[r²SCAN] Ti2GeSi in Amm2: calculated band gap = 0.0 eV
[r²SCAN] AlB in R-3m: energy of formation = 0.0 eV per atom
[r2SCAN+U] Sr2BiFeO6 in C2/m: bulk modulus = 146 GPa
[r²SCAN] NiAlGe2 in R-3m: density = 5.75 g/cm³, energy above competing phases = 49 meV/atom, cohesive energy = 4.29 eV/atom, states at Fermi level = 0.18 per eV per atom
[r2SCAN+rVV10] CaCd7Al4As4S8 in Cm: calculated band gap = 1.3 eV
[r²SCAN] Cu7O4(AsO4)F4 in Fdd2: volume = 11 Å³ per atom
[G0W0 from r2SCAN] Rb6As2TeSe3S4 in P-1: least direct gap by G0W0 from r2SCAN = 3.44 eV, excess of the least direct gap over the band gap by G0W0 from r2SCAN = 0.02 eV
[r²SCAN] Ni3Pd13Te2 in P321 (remark: the magnetic order is undecided): largest atomic moment = 1.14 μB, magnetisation = 0.18 T, size of the spin polarisation at Fermi level = 26 %, lead of parallel spins over the best other order = 0.0 meV per magnetic atom
[r2SCAN+rVV10] Ti4Te5 in C2/c (remark: the magnetic order is undecided): largest atomic moment = 0.89 μB, magnetisation = 0.00 T, size of the spin polarisation at Fermi level = 0.00 %, lead of parallel spins over the best other order = -23 meV per magnetic atom
[r²SCAN] Pb3Cu8O16 in P-4: volume = 11 Å³ per atom
[G0W0 from HSE06 with spin-orbit coupling] AgSbSe in P-1: inversion energy by G0W0 (negative if inverted) = 0.10 eV, margin of the class by G0W0 = 0.10 eV
[HSE] Nd2TiVO6 in P21/c (remark: 4f moments left out): net moment = 0.0 μB per atom